Computed values

Q: What does PBEsol on HSE06 geometries give for Pt on Si's site in diamond cubic Si (space group Fd-3m) (charge +1, spin 1/2, about C3v symmetry, nucleus: Si with 4 Si at 2.35 to 2.36 Å, 3.8 Å from the atom with the most spin, mean of 3 alike)?
A: The net spin within the atom's Voronoi cell is 0.028 electrons.